r2SCAN ΔSCF on HSE06 geometries predicts that a Si atom (bonded to 4 O at 1.61 to 1.63 Å; 5.5 Å into the amorphous SiO2 from the interface) in a stack of SiO₂/Si(110) interface (remark: atoms' shifts narrowly missed their lab check; one small model of the interface; the frozen core made Si's shifts 12% too large in test molecules; includes this model's interface dipole) has a Si 2p binding energy shift relative to the average inside the Si layer of 3.98 eV. HSE06 ΔSCF on r2SCAN geometries gives a Si interstitial (Siᵢ) in diamond cubic Si (Fd3̄m) (charge +2, atom: Si with 10 Si at 2.46 to 2.78 Å, part of the defect) (remark: such values missed their lab check; one k-point can split like atoms by about 0.3 eV; the frozen core may make Si's shifts 10 to 20% too large) a Si 2p core-level binding energy shift from the defect-free crystal of 2.17 eV. PBEsol ΔSCF on HSE06 geometries gives a Si atom (bonded to 4 C at 1.85 to 1.91 Å; 4.8 Å from the defect's centre; 5.8 Å into the 4H-SiC from the interface at the Si face (0001) of 4H-SiC) at interstitial H (charge -1; 2.5 Å into the 4H-SiC from the interface at the Si face (0001) of 4H-SiC) in a stack of 4H-SiC substrate with its polar faces covered by nitrided SiO₂ (remark: atoms' shifts narrowly missed their lab check; one small model of the interface; the frozen core made Si's shifts 12% too large in test molecules) a ΔEB(Si 2p) relative to the same atom in the defect-free system of -0.36 eV, an initial-state contribution to the Si 2p core-level shift relative to the same atom without the defect of -0.36 eV and a ΔEB^final(Si 2p), screening term only, vs. the same atom without the defect of 0.00 eV.